DFT results

| Crystal | Theory | Remark | Thermochemical threshold energy at 0 K [eV] |
|---|---|---|---|
| gas-phase ion-pair formation e⁻ + InBr3(PMe3) → InBr2(PMe3)⁺ + Br⁻ + e⁻ | ωB97M-V//ωB97X-D3(BJ) | not checked against measurements | 6.45 |
| electron-impact ion-pair formation from gas-phase WOI₂ giving WOI⁺ and I⁻ | ωB97M-V//ωB97X-D3(BJ) | not checked against measurements | 8.59 |